First-principles data

WC-type MoP, +1.5% uniaxial strain along [1-100], other dimensions held
functional: LDA
near-Fermi-level density of states (DOS, window half-width ≈ 0.2 eV): 0.403 states/eV per atom
Fermi-surface average of v_F: 6.066 10⁵ m/s
free-carrier plasma energy averaged over all directions: 5.485 eV
(ρλ)_avg over directions: 10.96 10⁻¹⁶ Ω m²
energy relative to the unstrained structure: 3.716 meV/atom
applied uniaxial stress (σ > 0 for tension): 5.546 GPa

LaNi2Si2 in I4/mmm
functional: GGA-PBEsol
near-Fermi-level density of states (DOS, window half-width ≈ 0.2 eV): 0.789 states/eV per atom
arithmetic mean of the Voigt and Reuss shear moduli: 63.51 GPa
Young's modulus E in the Hill approximation: 164.2 GPa
c11: 229.8 GPa
c12: 78.67 GPa
c13: 98.45 GPa

TiTa2Al in P4/mmm, on the lattice of TiW2Al
functional: GGA-PBEsol
near-Fermi-level density of states (DOS, window half-width ≈ 0.2 eV): 0.951 states/eV per atom
Fermi-surface average of v_F: 3.076 10⁵ m/s
free-carrier plasma energy averaged over all directions: 4.676 eV
unscreened plasma energy in the basal plane: 4.423 eV
c-axis Drude plasma frequency: 5.144 eV
(ρλ)_avg over directions: 8.813 10⁻¹⁶ Ω m²

B2 VRu, +5.4% shear strain between [001] and [110]
functional: r²SCAN
near-Fermi-level density of states (DOS, window half-width ≈ 0.2 eV): 1.500 states/eV per atom
Fermi-surface average of v_F: 3.188 10⁵ m/s
free-carrier plasma energy averaged over all directions: 6.032 eV
(ρλ)_avg over directions: 5.109 10⁻¹⁶ Ω m²
energy relative to the unstrained structure: 13.38 meV/atom
shear stress component: 5.730 GPa

AlB2-type ScB2 in P6/mmm, at 1.5 GPa
functional: GGA-PBE
near-Fermi-level density of states (DOS, window half-width ≈ 0.2 eV): 0.307 states/eV per atom
Fermi-surface average of v_F: 5.990 10⁵ m/s

α-MoB2 in P6/mmm
functional: GGA-PBEsol
near-Fermi-level density of states (DOS, window half-width ≈ 0.2 eV): 0.485 states/eV per atom
Fermi-surface average of v_F: 6.501 10⁵ m/s
arithmetic mean of the Voigt and Reuss shear moduli: 176.3 GPa
Young's modulus E in the Hill approximation: 446.9 GPa
c11: 620.0 GPa
c12: 144.3 GPa
experimental value: MoB2 (phase not stated): Young's modulus = 569 GPa

gamma TiAl, at 8 GPa
functional: r²SCAN
near-Fermi-level density of states (DOS, window half-width ≈ 0.2 eV): 0.768 states/eV per atom
Fermi-surface average of v_F: 4.233 10⁵ m/s

rock salt ZrC, +0.75% biaxial strain in the (001) plane
functional: r²SCAN
near-Fermi-level density of states (DOS, window half-width ≈ 0.2 eV): 0.133 states/eV per atom
free-carrier plasma energy averaged over all directions: 3.180 eV
unscreened plasma energy in the basal plane: 3.184 eV
(ρλ)_avg over directions: 33.12 10⁻¹⁶ Ω m²
basal-plane ρλ: 32.83 10⁻¹⁶ Ω m²
ρλ product along [001]: 33.71 10⁻¹⁶ Ω m²

Nb3TaN4 in P-6m2
functional: GGA-PBEsol
near-Fermi-level density of states (DOS, window half-width ≈ 0.2 eV): 0.193 states/eV per atom
arithmetic mean of the Voigt and Reuss shear moduli: 214.6 GPa
Young's modulus E in the Hill approximation: 533.7 GPa
c11: 631.8 GPa
c12: 230.0 GPa
c13: 185.0 GPa

TiTa2N3 in P-6m2
functional: LDA
near-Fermi-level density of states (DOS, window half-width ≈ 0.2 eV): 0.414 states/eV per atom

diamond-cubic Ge in Fd-3m, at 1 GPa
functional: GFN1-xTB (tight binding)
near-Fermi-level density of states (DOS, window half-width ≈ 0.2 eV): 0.026 states/eV per atom

Ag, +0.75% biaxial strain in the (001) plane
functional: revPBE
remark: doubtful
near-Fermi-level density of states (DOS, window half-width ≈ 0.2 eV): 0.275 states/eV per atom

Ni3Pb2Se2 shandite
functional: LDA
near-Fermi-level density of states (DOS, window half-width ≈ 0.2 eV): 0.611 states/eV per atom

TaMo3N4 in P-6m2
functional: r²SCAN
near-Fermi-level density of states (DOS, window half-width ≈ 0.2 eV): 0.320 states/eV per atom

Cu in Fm-3m, +1.6% biaxial strain in the (001) plane
functional: GGA-PBE
near-Fermi-level density of states (DOS, window half-width ≈ 0.2 eV): 0.304 states/eV per atom
Fermi-surface average of v_F: 10.89 10⁵ m/s
free-carrier plasma energy averaged over all directions: 8.909 eV
unscreened plasma energy in the basal plane: 8.922 eV
c-axis Drude plasma frequency: 8.883 eV
(ρλ)_avg over directions: 6.821 10⁻¹⁶ Ω m²
experimental value: unstrained Cu (Fm-3m): plasma energy = 9.3 eV (bulk), plasma energy = 8.9 eV, plasma energy = 9.3 eV (optical constants)

RuGe2 in I4/mmm
functional: GGA-PBE
near-Fermi-level density of states (DOS, window half-width ≈ 0.2 eV): 0.912 states/eV per atom
Fermi-surface average of v_F: 3.801 10⁵ m/s
spin polarization near E_F: -22.99 %
highest spin moment of any atom: 0.234 μB

Pt in Fm-3m, at 6 GPa
functional: PW91
near-Fermi-level density of states (DOS, window half-width ≈ 0.2 eV): 1.757 states/eV per atom
Fermi-surface average of v_F: 4.387 10⁵ m/s
free-carrier plasma energy averaged over all directions: 9.004 eV
(ρλ)_avg over directions: 3.444 10⁻¹⁶ Ω m²
experimental value: Pt (Fm-3m) at ambient pressure: plasma energy = 6.6 eV (300 K, infrared Drude fit)

LaCu2 in P6/mmm, at 7.5 GPa
functional: GGA-PBEsol
near-Fermi-level density of states (DOS, window half-width ≈ 0.2 eV): 0.607 states/eV per atom
Fermi-surface average of v_F: 5.269 10⁵ m/s
free-carrier plasma energy averaged over all directions: 5.406 eV
unscreened plasma energy in the basal plane: 5.748 eV
c-axis Drude plasma frequency: 4.649 eV
(ρλ)_avg over directions: 10.44 10⁻¹⁶ Ω m²

YB2 in I4/mmm
functional: GGA-PBEsol
near-Fermi-level density of states (DOS, window half-width ≈ 0.2 eV): 0.562 states/eV per atom
Fermi-surface average of v_F: 5.379 10⁵ m/s
free-carrier plasma energy averaged over all directions: 5.554 eV
unscreened plasma energy in the basal plane: 4.764 eV
c-axis Drude plasma frequency: 6.865 eV
(ρλ)_avg over directions: 9.348 10⁻¹⁶ Ω m²

Ni3P in P6322
functional: r²SCAN
near-Fermi-level density of states (DOS, window half-width ≈ 0.2 eV): 0.390 states/eV per atom

HfMoN2 in P-6m2, on the lattice of HfNbN2
functional: r²SCAN
near-Fermi-level density of states (DOS, window half-width ≈ 0.2 eV): 0.597 states/eV per atom
Fermi-surface average of v_F: 2.815 10⁵ m/s
free-carrier plasma energy averaged over all directions: 3.656 eV
unscreened plasma energy in the basal plane: 3.756 eV
c-axis Drude plasma frequency: 3.447 eV
(ρλ)_avg over directions: 11.75 10⁻¹⁶ Ω m²

TaHfC2 in P4/mmm
functional: GGA-PBE
near-Fermi-level density of states (DOS, window half-width ≈ 0.2 eV): 0.261 states/eV per atom
Fermi-surface average of v_F: 8.186 10⁵ m/s

A15 Mo3Ge in Pm-3n
functional: GGA-PBEsol
remark: doubtful
near-Fermi-level density of states (DOS, window half-width ≈ 0.2 eV): 0.439 states/eV per atom

ZrS in P4/nmm, +4.5% shear strain between [100] and [001]
functional: AM05
near-Fermi-level density of states (DOS, window half-width ≈ 0.2 eV): 0.652 states/eV per atom
energy relative to the unstrained structure: 3.683 meV/atom
shear stress component: 1.632 GPa